Computed values

Rh1 Ru3 (100) (#44), 5.4 Å slab by HSEsol → D(E) averaged from about 0.2 eV below to about 0.2 eV above EF 0.893 states/eV per atom
Cu1 Ni1 Sc1 (100) (#63), 3.9 Å slab by PBEsol → D(E) averaged from about 0.2 eV below to about 0.2 eV above EF 0.689 states/eV per atom
P1 S4 Sc4 (110) (#87), 17.3 Å slab by r2SCAN → D(E) averaged from about 0.2 eV below to about 0.2 eV above EF 0.309 states/eV per atom
Pt8 Zr1 (#139) by r2SCAN → D(E) averaged from about 0.2 eV below to about 0.2 eV above EF 0.885 states/eV per atom
Sb1 Sc2 Se1 (10-10) (#166), 10.2 Å slab by PBEsol → D(E) averaged from about 0.2 eV below to about 0.2 eV above EF 0.660 states/eV per atom
N2 Ta1 Y1 (11-20) (#194), 4.7 Å slab by PBEsol → D(E) averaged from about 0.2 eV below to about 0.2 eV above EF 0.566 states/eV per atom
Y2PdAuAl4 (Amm2), (010) surface, 10.9 Å film by r2SCAN → D(E) averaged from about 0.2 eV below to about 0.2 eV above EF 0.369 states/eV per atom
Sc4 Zr5 (101) (#139), 8.1 Å slab by MGGAC → D(E) averaged from about 0.2 eV below to about 0.2 eV above EF 1.109 states/eV per atom
Fe2Ni5 (C2/m), (100) surface, 10.0 Å film by r2SCAN → D(E) averaged from about 0.2 eV below to about 0.2 eV above EF 0.924 states/eV per atom, spin polarization around the Fermi energy -71.63 %, max. atomic spin moment ms 3.006 μB
InTeS (Cmcm), (010) surface, 13.8 Å film by mBEEF → D(E) averaged from about 0.2 eV below to about 0.2 eV above EF 0.625 states/eV per atom
Au1 Fe2 Rh1 (100) (#139), 5.7 Å slab by PBEsol → D(E) averaged from about 0.2 eV below to about 0.2 eV above EF 0.846 states/eV per atom, spin polarization around the Fermi energy -57.24 %, max. atomic spin moment ms 3.093 μB
Au2 Ni1 Sn4 (110) (#12), 7.7 Å slab by HSE06 → D(E) averaged from about 0.2 eV below to about 0.2 eV above EF 0.380 states/eV per atom
S3 Ta1 Te1 W1 (#8) by rVV10 → D(E) averaged from about 0.2 eV below to about 0.2 eV above EF 0.556 states/eV per atom, shear modulus (VRH average) 26.36 GPa, Young's modulus E in the Hill approximation 66.46 GPa, Poisson's ratio (Hill) 0.261
Al5 Mg1 Sc4 (101) (#123), 12.5 Å slab by HSEsol → D(E) averaged from about 0.2 eV below to about 0.2 eV above EF 0.452 states/eV per atom
Ga2 Hf2 Ti1 (#127) by HSE06 → D(E) averaged from about 0.2 eV below to about 0.2 eV above EF 0.326 states/eV per atom, spin polarization around the Fermi energy 22.91 %, max. atomic spin moment ms 1.308 μB
LaY4Al5 (P4/mmm) by r2SCAN → D(E) averaged from about 0.2 eV below to about 0.2 eV above EF 0.354 states/eV per atom